When ZnSiO₃ (Cm) is calculated with PBEsol, the average distance from the Zn site to its first coordination shell is 2.100 Å.